Computed values

* low-density amorphous structure of InGaZnO4 at 4.75 grams per cubic centimetre, In atom (with a share of the trapped electrons; neighbours O at 2.27, 2.27, 2.29 and 2.40 Å; nearest metal Zn at 2.68 Å; 1.6 Å from the defect) at an O vacancy (charge 0; the missing O was bonded to 1 In and 3 Zn; nearest metals Zn at 1.6 Å, In at 1.6 Å, Zn at 2.3 Å, Zn at 3.0 Å and Zn at 3.1 Å): DFT (r2SCAN) (remark: not checked against measurements; a learned potential made the glass; includes a lasting rearrangement of the glass; with the core hole its sign may differ) initial-state In 1s core-level shift (CLS) from the mean In binding energy in the defect-free film 0.44 eV, initial-state contribution to the In 1s binding energy shift, referenced to the same atom with no defect present 0.15 eV